Compound & Space group & System & Functional & Remark & Substitution energy [eV] \\
\hline
Cs2PtF6 & Fm-3m, no. 225 & Cu_Pt, 1 in 4 & r2SCAN & doubtful & 1.56 \\
HgSbP & P3m1, no. 156 & Bi_Sb, 1 in 9 & r2SCAN & - & 0.04 \\
Sn4S5SeTe2 & Pm, no. 6 & Br_S (site 5 of 5), 1 in 10 & vdW-DF2 & doubtful: it includes the strain energy of another functional's geometry & -0.71 \\
tetragonal BaO2 & - & Zr_Ba, 1 in 16 & vdW-DF3-opt2 & doubtful: the cells may differ in a second way, such as a distortion that only some of them made, so their differences needn't come from the stated change & -1.71 \\
Mn3Fe4 & R3, no. 146 & Al_Fe (site 2 of 2), 1 in 20 & PBEsol & doubtful & -0.90 \\
Sc4Al3N7 & Cm, no. 8 & C_N (site 4 of 7), 1 in 21 & SCAN+rVV10 & doubtful: it includes the strain energy of another functional's geometry & 4.53 \\
In3GaAs3Sb & R3m, no. 160 & Fe_Ga, 1 in 4 & PBEsol & doubtful & 1.80 \\
RbAu3Si & R3, no. 146 & Ge_Si, 1 in 7 & SevenNet-l3i5 (machine-learned potential) & - & 0.13 \\